First-principles data

With PBEsol on r²SCAN+rVV10 geometries, we obtain for a freestanding (001)-oriented tetragonal Hf0.5Zr0.5O2 (P42/nmc) thin film with a thickness of 4 cation layers (indexing cell: 3.6 × 3.6 × 5.2 Å, cation order: alternating Hf/Zr planes, H2O coverage: 2 per 26 Å² cell on each face) (remark: not checked against measurements) an energy of the crystal that it was cut from relative to the bulk monoclinic (P21/c) phase of 106.7 meV per cation. With r²SCAN on r²SCAN+rVV10 geometries, we obtain for a substrate-free film of 5 cation planes cleaved parallel to (111) from a rhombohedral HfO2 crystal (R3) (indexing cell: 5.1 × 5.1 × 5.1 Å, positive face: added F⁻, negative face: F replacing O, coverage per face: 1 per 44 Å² cell) (remark: not checked against measurements) an energy of the crystal that it was cut from relative to the bulk monoclinic (P21/c) phase of 203.7 meV per cation. Calculations on an unsupported 6-cation-layer ZrO2 (100) slab cleaved from the centrosymmetric orthorhombic Pbcn phase (reference cell for hkl: 5.0 × 5.6 × 5.2 Å, adsorbate loading per face: 1 H2O per 29 Å²) with PBEsol on r²SCAN+rVV10 geometries (remark: not checked against measurements) yield an energy of the crystal that it was cut from relative to the bulk monoclinic (P21/c) phase of 159.5 meV per cation.